First-principles data

formula  case  method  remark  result
SiOCH(CH$_{2}$N(CH$_{3}$)$_{2}$)(CH$_{3}$) on a (111)-oriented Ni surface  -  rev-vdW-DF2  -  shortest bond from adsorbate N to surface Ni 2.23 Å; shortest bond from adsorbate Si to surface Ni 2.16 Å; longest C-C bond length within the adsorbate 1.54 Å; longest C-N bond length within the adsorbate 1.49 Å; C-O bond length within the adsorbate 1.46 Å; O-Si bond length within the adsorbate 1.65 Å
SiHN(C(CH3)(NCH(CH3)2))(CH(CH3)2) adsorbed on Ni-terminated δ-Ni2Si(100) (axes b < a < c)  -  rev-vdW-DF2  -  shortest bond from adsorbate N to surface Ni 1.98 Å; shortest bond from adsorbate H to surface Ni 1.59 Å; shortest bond from adsorbate Si to surface Ni 2.15 Å; shortest bond from adsorbate Si to surface Si 2.74 Å; longest C-C bond length within the adsorbate 1.53 Å; longest C-N bond length within the adsorbate 1.49 Å
atomic N adsorbed on bare NiAl(110)  coverage 1.08 per nm²  vdW-DF2  a bond of the surface opens  shortest bond from adsorbate N to surface Ni 1.97 Å
N$_{2}$O on unpassivated NiSi(010) in Pnma notation (short axis = b)  coverage 0.89 per nm², intact  r2SCAN+rVV10  the thin slab distorts; the surface is metastable, as it has a lower form; at best metastable, as a reacted form is lower in r2SCAN+rVV10; a bond of the surface opens  shortest bond from adsorbate N to surface Ni 1.93 Å; shortest bond from adsorbate N to surface Si 1.79 Å; shortest bond from adsorbate O to surface Si 1.73 Å; largest change in N-O bond length on adsorption 0.284 Å; largest change in N-N bond length on adsorption 0.182 Å